DFT results

Crystal, Space group, System, Functional, Result
CaPtCuSi2, I-4m2, -, DFT-r2SCAN, shear elastic modulus 53.9 GPa; Young's modulus E 140 GPa; Poisson's ratio ν 0.30; mass per unit volume 7.04 g cm⁻³; bulk modulus B 118 GPa; universal elastic anisotropy index 0.38
ZnNi4Ca2Sb3, No. 115, 121Sb Mössbauer effect, DFT-r2SCAN, average Mössbauer isomer shift (IS) referenced to InSb 2.04 mm/s
C8H9IO2, No. 36, -, r²SCAN+rVV10, abs(CQ) for I 1932 MHz; highest nuclear quadrupole resonance frequency of iodine 578 MHz
NbHfS4, No. 10, -, r²SCAN+rVV10, absorptive part of the interband relative permittivity at 3 eV 5.1; absorptive part of the interband relative permittivity at 5 eV 8.2